| compound | space group | system | functional | remark | result |
|---|---|---|---|---|---|
| TiCo<sub>3</sub> | I4/mmm | (1 0 0)-oriented surface, thickness t = 5.3 Å | DFT-PBEsol | - | γ<sub>surf</sub> 2.84 J m-2 |
| huntite-type EuAl<sub>3</sub>B<sub>4</sub>O<sub>12</sub> | - | F substituting for O (F<sub>O</sub>) (site 2 of 3), substituted fraction x = 1/24 | SevenNet-l3i5 (machine-learned potential) | - | substitution energy E<sub>sub</sub> -0.81 eV |
| Be<sub>4</sub>SiGe<sub>3</sub>P<sub>2</sub>Sb<sub>2</sub>As<sub>4</sub> | P1 | - | MACE-MPA-0 (machine-learned potential) | - | formation enthalpy -0.12 eV/atom |
| WMoS<sub>2</sub>Se<sub>2</sub> | C2/m | - | rev-vdW-DF2 | doubtful: it includes the strain energy of another functional's geometry | formation enthalpy -0.78 eV/atom |
| NbWCrN3 | Cm | neutral Cr vacancy, 24-atom cell, from the pure elements | DFT-PBEsol | - | defect formation energy 0.69 eV |
| La<sub>6</sub>CO<sub>5</sub> | C2/m | neutral O monovacancy (V<sub>O</sub>) (site 3 of 3), 36-atom host supercell | DFT-r2SCAN | - | N(E) within ~0.4 eV of E<sub>F</sub> 0.436 states/eV per atom |
| Y2Se3 | Fddd | (001) surface, 6.0 Å film | DFT-HSE06 | - | ionization potential (IP) 5.54 eV |
| YNi<sub>3</sub>Si<sub>3</sub> | I4/mmm | Cu substituting for Ni (Cu<sub>Ni</sub>) (5-fold site), substituted fraction x = 1/12 | DFT-r2SCAN | - | substitution energy E<sub>sub</sub> 0.97 eV |
| V<sub>2</sub>NiCu | P4/mmm | neutral Cu-on-Ni antisite defect (Cu<sub>Ni</sub>), 36-atom host supercell | DFT-PBEsol | - | N(E) within ~0.4 eV of E<sub>F</sub> 1.021 states/eV per atom |
| ordered Mg<sub>0.25</sub>Zn<sub>0.75</sub>Se | P-43m | neutral Zn monovacancy (V<sub>Zn</sub>), 32-atom supercell, referenced to the pure elements | PET-OMat-S (machine-learned potential) | - | defect formation energy 3.43 eV |
| Zr<sub>6</sub>SiSb<sub>2</sub> | P-62m | (10-10)-oriented surface, thickness t = 19.5 Å | optPBE-vdW | - | N(E) within ~0.2 eV of E<sub>F</sub> 0.659 states/eV per atom |
| MnBiSe<sub>2</sub>Br | Pnma | (0 0 1)-oriented surface, thickness t = 12.7 Å | HSEsol | not the ground state | largest single-site spin moment (m<sub>max</sub>) 4.621 Bohr magnetons |